First-principles data

gaseous In(NMe3)⁻ (triplet, in loosely held pieces, anion of: (trimethylamine)indium) was studied in ωB97X-D3(BJ), where its In-N internuclear distance equals 4.399 angstrom.